Computed values

compound  case  functional  remark  result
Al(CH3CH(CH2)CH3)2Cl* → Al(CH3CH(CH2)CH3)2* + Cl* on the Al/Rh-terminated RhAl(110) surface  -  rev-vdW-DF2  this method missed its lab check; an adsorbate has partly split  forward activation barrier from the adsorbed reactant 0.25 eV
reaction TaH(Cp)* → TaH* + (Cp)* on Si-terminated TaSi2(10-12)  -  RPBE//rev-vdW-DF2  -  forward activation barrier from the adsorbed reactant 3.04 eV
dissociation step Al(CH3CH(CH2)CH3)Cl_ads → Al(CH3CH(CH2)CH3)_ads + Cl_ads at the Al/Co-terminated (110) face of CoAl  -  r2SCAN+rVV10//rev-vdW-DF2  the same calculation in rev-vdW-DF2 missed its lab check; the slab's lower magnetic state isn't used  forward activation barrier from the adsorbed reactant 0.17 eV
loss of one H atom from adsorbed AlH3 to the surface, forming AlH2* and H*, on Al-terminated Al3Ti(110)  -  rev-vdW-DF2  this method missed its lab check  forward activation barrier from the adsorbed reactant 0.29 eV; transition-state energy referenced to the vapor-phase reactant -1.65 eV
the reaction CH3CH2I* → CH2CH2I* + H* on Mo(110) precovered with 2.7 CH2CHCH2 per nm²  1.12 nm² cell  RPBE//rev-vdW-DF2  the barrier may be too high, as the path starts above the reactants' lowest state; the saddle is mainly another motion than the bond's breaking; further bonds break past the saddle  forward activation barrier from the adsorbed reactant 0.58 eV; reverse Ea relative to isolated adsorbed products 0.38 eV
the reaction Ru(acac)(CO)2* → Ru(acac)(CO)* + CO* on Ru(10-15)  acac: acetylacetonate  optB88-vdW//rev-vdW-DF2  the same calculation in rev-vdW-DF2 missed its lab check; the barrier may be too low, as DFT didn't follow the whole path  forward activation barrier from the adsorbed reactant 0.34 eV
bond scission of adsorbed OOH that gives OH* and O* on copper (111)  -  rev-vdW-DF2  this method missed its lab check  forward activation barrier from the adsorbed reactant 0.01 eV
the reaction SiHN(C(CH3)(NCH(CH3)2))(CH(CH3)2)* → SiN(C(CH3)(NCH(CH3)2))(CH(CH3)2)* + H* on Si-terminated CoSi2(111)  -  RPBE//rev-vdW-DF2  -  forward activation barrier from the adsorbed reactant 0.53 eV
reaction cyclo[CH2CH2CHCHCH]* → CpH* + H* on Si-terminated C49-TiSi2(021) (axes a < c < b)  -  r2SCAN+rVV10//rev-vdW-DF2  the same calculation in rev-vdW-DF2 missed its lab check  forward activation barrier from the adsorbed reactant 1.09 eV
the reaction COH* → OH* + C* on Ni/Si-terminated NiSi(111)  -  rev-vdW-DF2  this method missed its lab check  forward activation barrier from the adsorbed reactant 0.32 eV
WOF3_ads → WF3_ads + O_ads on silicon-terminated tetragonal WSi2(112)  -  RPBE//rev-vdW-DF2  a much lower path may exist  forward activation barrier from the adsorbed reactant 1.46 eV
Rh(C2H4)Cl2* → RhCl2* + C2H4* on Rh(111)  -  RPBE//rev-vdW-DF2  -  forward activation barrier from the adsorbed reactant 0.61 eV